r2SCAN gives cleavage fracture on a (100) plane decorated with Ir_Ti substitutional defects in TiN (Fm-3m, #225) (2.79 Ir per nm² or 1 per 4 primitive cells of the plane, neutral cell, cut between atomic planes 2.12 Å apart, with Ti and N outermost on both sides, with Ir in the crystal before cleaving) a Bader charge of Ir of 1.00 e, a shortest Ir-N distance of 2.133 Å and an expansion normal to the sheet of 0.04 Å.
r2SCAN gives migration of the Ir interstitial in TaC (Fm-3m, #225) a Bader charge of Ir (at the transition state) of -0.44 e, a magnetic moment of Ir (at the transition state) of 0 μB, a relaxation volume (at the transition state) of 26.6 Å³, a shortest Ir-C distance (at the transition state) of 1.94 Å and a shortest Ir-Ta distance (at the transition state) of 2.17 Å.
r2SCAN predicts that an Ir atom inserted into amorphous MgSiO3 (charge 0, mean over cells) (remark: a learned potential made the glass) has a Bader charge of Ir (at the start of migration) of -0.29 e, a net spin moment (at the start of migration) of 1 μB, a distance from Ir to its nearest atom (at the start of migration) of 1.94 Å and a strain energy of the glass (at the start of migration) of 3.24 eV.
r2SCAN gives vacancy-mediated migration of Ir in TaN (P-6m2, #187) (on N's site, paired with a vacancy of N) a Bader charge of Ir (in the lowest state) of -1.80 e, a magnetic moment of Ir (in the lowest state) of 0 μB, a relaxation volume (in the lowest state) of 17.6 Å³, a shortest Ir-N distance (in the lowest state) of 2.28 Å and a shortest Ir-Ta distance (in the lowest state) of 2.30 Å.